Calculated properties

r2SCAN+rVV10 gives the band of the rock of NH2 bonded to Si (mixed with the bend of CH bonded to two C and Ru; 2 modes per cell) at the reacting site after the step N-H* + Ru(EtCp)(dmpd) → N-Ru(EtCp)* + Hdmpd (dmpd = 2,4-dimethylpentadienyl) on β-Si₃N₄(0001) with surface densities of 6.0 nm⁻² for NH₂ and 6.0 nm⁻² for NH (1.5 nm² cell) (remark: such values missed their lab check in r2SCAN+rVV10; the product may have lower forms) a mean harmonic wavenumber weighted by IR intensity of 907 cm-1 and a harmonic band position after H → D exchange of 717 cm-1.
rev-vdW-DF2 predicts that the band of the bend of IrH bonded to 9 Ir (the lower in wavenumber of 2 such; one mode per cell) at the reacting site before the step Me* + H* → CH4 (earlier: CH4 dissociates at a bond to H) on clean Ir(111) surface (1.0 nm² cell) (remark: such values missed their lab check in r2SCAN+rVV10) has a harmonic frequency of 385 cm-1.
r2SCAN+rVV10 predicts that a gain peak (mostly the bend of OH bonded to Si) in the infrared difference spectrum (after less before, reacting groups only, field normal to the surface, 20 cm-1 line width) of the step O-H* + SiMe3(OEt) → O-SiMe2(OEt)* + CH4 on amorphous SiO2 with 4.1 OH per nm² (1.5 nm² cell) (remark: such values missed their lab check in r2SCAN+rVV10; one small patch, and a learned potential made the glass; the product may have lower forms) has a harmonic frequency of 1210 cm-1.
r2SCAN+rVV10 gives a loss peak (mostly the symmetric C-H stretch of CH3 bonded to Al) in the infrared difference spectrum (after less before, reacting groups only, field normal to the surface, 20 cm-1 line width) of the step Cl* + AlMe2* → AlMe2Cl (earlier: AlMe2Cl monomer dissociates at its bond to Cl) on clean Rh(111) surface (1.0 nm² cell) (remark: such values missed their lab check in r2SCAN+rVV10; the product may have lower forms) a harmonic frequency of 3009 cm-1.
r2SCAN predicts that a defect pair of substitutional Cu on the Zn site and an interstitial Li atom in wurtzite ZnO in P6₃mc (charge 0, Cs symmetry, local vibrational mode: the 4th highest of 7) (remark: its lab check passed, but had no case like this; may lie within the host's longitudinal optical band) has a harmonic vibrational frequency of 600 cm-1 and a harmonic wavenumber ν̃ of the ⁶Li-labeled defect (⁶Li replacing ⁷Li) of 612 cm-1.
PBEsol gives a defect pair of substitutional N on the S site and substitutional W on the Mo site in 2H-MoS₂ (2H polytype, at the measured lattice, charge -1, Cs symmetry, local vibrational mode: the highest of 4) a harmonic vibrational frequency of 590 cm-1.
RPBE at r2SCAN's lattice predicts that substitutional N on the Se site in zinc-blende ZnSe in F-43m (charge -1, Td symmetry, local vibrational mode: the only one, 3-fold degenerate) has a harmonic frequency calculated in the 64-atom host supercell with one k-point of 531 cm-1.
HSE06 gives a defect pair of substitutional Nb on the W site and an interstitial H atom in 2H-WS₂ (2H polytype, at the measured lattice, charge 0, C2v symmetry, local vibrational mode: the 3rd highest of 5) a harmonic vibrational frequency of 741 cm-1.
r2SCAN+rVV10 predicts that the band of the Ta-O stretch of O bonded to Hf and Ta (one mode per cell) at the reacting site after the step O-H* + TaCl5 → O-TaCl4* + HCl on (-111) facet of monoclinic HfO₂ hydroxylated to 2.3 terminal and 2.3 bridging OH sites per nm² (1.3 nm² cell) (remark: such values missed their lab check in r2SCAN+rVV10; the product may have lower forms) has a harmonic frequency of 808 cm-1 and a harmonic band position after H → D exchange of 809 cm-1.
PBEsol at r2SCAN's lattice predicts that a C self-interstitial in cubic C in Fd-3m (charge -2, Cs symmetry, local vibrational mode: the highest of 3 found about its light atoms, mainly a stretch of C-C) (remark: the structure may be metastable in r2SCAN) has a harmonic vibrational frequency of 1855 cm-1.
HSE06 at r2SCAN's lattice predicts that a defect pair of substitutional S on the N site and a vacant Ga site in alpha-GaN (charge +1, C3v symmetry, local vibrational mode: the only one, 2-fold degenerate, in a phonon gap) (remark: its lab check passed, but had no case like this; the ground state's spin is unsure) has a harmonic vibrational frequency of 357 cm-1.
r2SCAN+rVV10 predicts that the band of the symmetric C-H stretch of CH2 bonded to C and N (2 modes per cell) at the reacting site before the step O-SiH2(NEt2)* + H2O → O-SiH2(OH)* + HNEt2 (earlier: SiH2(NEt2)2 binds at O-H and loses NEt2 as HNEt2) on a-InGaZnO₄ terminated by OH at an areal density of 6.9 nm⁻² (1.2 nm² cell) (remark: such values missed their lab check in r2SCAN+rVV10; one small patch, and a learned potential made the glass) has a mean harmonic wavenumber weighted by IR intensity of 2987 cm-1, an anharmonic wavenumber estimated from a Morse potential of 2857 cm-1 and a harmonic band position after H → D exchange of 2177 cm-1.